Calculated properties

Calculations on a Si dangling bond (backed by three O) with B in place of the Si near the interface of SiO2 on Si0.5Ge0.5(001) strained to Si (3.2 Å into the amorphous SiO2 from interface 2) with HSE06 (remark: one site in one model; shallow levels aren't counted) yield a stable charge state across the Si₀.₅Ge₀.₅ band gap of 0.00 e.